1. niobium (Nb) (Im3̄m), yttrium replacing niobium at the pure edge (1/2)⟨111⟩ dislocation, Burgers vector 1/2⟨111⟩, line along ⟨112⟩, glide plane (110), one defect per 8.0 Å of line: DFT (PBEsol) distance from Y to its nearest atom (in the bulk) 2.94 Å, Löwdin charge of Y (in the bulk) -0.28 e
2. interstitial Y atom in a-SiOₓ (x = 1.5), charge +2, mean over cells' lowest sites: r2SCAN meta-GGA (remark: this method missed its lab check; the glass is a bond-switching model; charge or spin leaves the guest in some cells) distance from Y to its nearest atom 2.20 Å